Calculated properties

A Ti_{Nb} center in ordered Ta0.5Nb0.5C in P-6m2, hexagonal (1 in 8) was studied in GGA-PBEsol, where its lattice parameter a equals 3.676 angstrom, its c-axis lattice parameter equals 4.387 angstrom, its mean dopant–neighbour distance over the 5 closest atoms equals 2.126 angstrom and its lattice volume change on a per-atom basis equals -0.487 %.
A neutral Ga_{As} center in GaAs in R-3m, rhombohedral (28-atom cell, As-rich) was studied in GGA-PBEsol, where its E_f equals 1.6 eV.
Within rSCAN, LiLaSnP2 in Pmmm, orthorhombic is found to have a mean density of states in a window of roughly ±0.4 eV centred on E_F of 0.296 states/eV per atom.
Within GGA-PBEsol, a neutral V_{N} center (site 2 of 2) in Ti5C2N3 in C2/m, monoclinic (30-atom cell) is found to have a mean density of states in a window of roughly ±0.4 eV centred on E_F of 0.317 states/eV per atom.
The (100) surface plane of RbTlO in P4/nmm, tetragonal (10.2 Å film) was studied in GGA-PBE, where its valence band maximum below the vacuum level equals 3.3 eV.
ScBiFe2O6 in R3, rhombohedral was studied in r²SCAN (remark: not the ground state), where its maximum local spin moment equals 3.846 Bohr magnetons.
A neutral S_{Br} center in demicheleite-(Br) (BiSBr) (24-atom cell) was studied in LDA, where its total magnetic moment per cell equals 1 Bohr magnetons and its maximum local spin moment equals 0.345 Bohr magnetons.
Within PBE+D3, the (110) surface plane of ordered Rb0.5K0.5Cl in P4/mmm, tetragonal (19.7 Å film) is found to have a valence band maximum below the vacuum level of 6.1 eV.